DFT results

SrCr2As2 [P-3m1] was studied in DFT (r2SCAN), where its volume per atom equals 23 A^3/atom.
Within DFT (r2SCAN), Fe2CuGe [P63/mcm, hexagonal] is found to have a net spin moment of 1.3 Bohr magnetons per atom.
Mn3TeO6 (0001) [R3, rhombohedral] was studied in r²SCAN+U (remark: may be polar), where its surface energy γ equals 0.8 J/m².
Zn2SnSbAsTe [P3m1, trigonal] was studied in r²SCAN+rVV10, where its net spin moment equals 0.0 Bohr magnetons per atom.
Within DFT (r2SCAN), In7Si2 [P4/mmm, tetragonal] is found to have a ΔHf of 0.1 eV atom⁻¹.
Cr4InGeC2 [P63/mmc] was studied in DFT (r2SCAN), where its largest atomic magnetic moment equals 2.08 Bohr magnetons, its magnetic polarization J equals 0.02 T, its magnitude of the spin polarization at the Fermi level equals 1 % and its ferromagnetic stabilization energy relative to the lowest competing magnetic order equals -79 meV per magnetic atom.
Within DFT (PBEsol), Sr3NiPd8 [P-6m2, hexagonal] is found to have a ΔHf of -0.5 eV atom⁻¹.
Within DFT (r2SCAN), ScTi2VRu8Ge3As [P4/mmm] is found to have a ΔHf of -0.6 eV atom⁻¹.
Mn2GeTe4 [P-4m2] was studied in r²SCAN+rVV10, where its largest atomic magnetic moment equals 4.08 Bohr magnetons, its magnetic polarization J equals 0.00 T and its ferromagnetic stabilization energy relative to the lowest competing magnetic order equals -441 meV per magnetic atom.
ordered KGe0.5Si0.5 [P23, cubic] was studied in hybrid DFT (HSE06), where its theoretical bandgap energy equals 1.5 eV.
Within vdW-DF3-opt2, GeTe2 [Pa-3, cubic] is found to have a volume per atom of 31 A^3/atom.
LaAsTe [Pnma, orthorhombic] was studied in r²SCAN+rVV10, where its shear modulus equals 39 GPa and its modulus of elasticity in tension equals 97 GPa.
InTi2RuO5 [C2/m] was studied in r²SCAN+U, where its calculated density equals 6.16 g cm⁻³ and its formation energy with respect to competing phases equals 289 meV atom⁻¹.
Within DFT (r2SCAN), Ba7Ir6O19 [C2/m, monoclinic] is found to have a stabilization energy of the most stable spin configuration found, collinear or not, relative to the trial's own configuration of 3.4 meV per magnetic atom, a stabilisation energy of non-collinear magnetic order at fixed crystal structure of 0.0 meV per magnetic atom, a noncollinear stabilization energy relative to the most stable collinear configuration of 0.0 meV per magnetic atom, a stabilisation energy of non-coplanar magnetic order with respect to the lowest-energy planar or collinear order of 0.0 meV per magnetic atom, a stabilization energy of the lowest collinear or noncollinear state relative to the ferromagnet of 10 meV per magnetic atom and a magnetisation with non-collinear order allowed of 0.00 T.
MgTi3C2N2 [R-3m, rhombohedral] was studied in DFT (r2SCAN), where its theoretical bandgap energy equals 0.0 eV.
Within DFT (r2SCAN), ordered K0.75Na0.25Ge0.5Si0.5 [Pnma, orthorhombic] is found to have a calculated density of 2.25 g cm⁻³ and an E_coh of 2.78 eV atom⁻¹.